First-principles data

Within optB88-vdW//rev-vdW-DF2, CH$_3$CO* → CH$_3$C* + O* on η2-CuAl(001) (Al/Cu-terminated, axis convention b < c < a) (remark: not checked against measurements) is found to have a ΔE of reaction with adsorbates at infinite separation of -0.53 eV.
Within optB88-vdW//rev-vdW-DF2, the reaction CCCHC(C)O* → CCCHCC* + O* on Al/Cu-terminated θ-CuAl2(101) (remark: not checked against measurements) is found to have a ΔE of reaction with adsorbates at infinite separation of -0.88 eV.